DFT results

Q: What does PBEsol on HSE06 geometries give for Pt on Si's site next to interstitial O in diamond cubic Si (Fd-3m) (charge +1, spin 1/2, about Cs symmetry, nucleus: Si with 4 Si at 2.35 to 2.37 Å, 5.89 Å from the atom with the most spin, mean of 2 alike) (remark: probably depends on the cell's size)?
A: The net spin within the atom's Voronoi cell is 0.011 electrons.

Task: estimate the DD-PBE0 on HSE06 geometries result for the phosphorus–vacancy complex (P_Si–V_Si) in 4H-silicon carbide (4H polytype, charge -2, spin 1/2, on the hexagonal site of Si and the quasi-cubic site of Si, about C1 symmetry, nucleus: Si with 4 C at 1.83 to 1.90 Å, 1.83 Å from the atom with the most spin).
Answer: net spin within the atom's Voronoi cell 0.007 electrons